DFT results

crystal & system & theory & remark & mean bridging-anion bond angle between neighbouring octahedra [°] & maximum absolute deviation of the lattice angles α, β, γ from 90° [°] \\
\hline
Ruddlesden-Popper phase Sr$_{5}$Sn$_{4}$O$_{13}$ & Cmc21, zero stress, ideal RP cell axes, a ≤ b & DFT (LDA) & not checked against measurements & 156.6 & 0.1 \\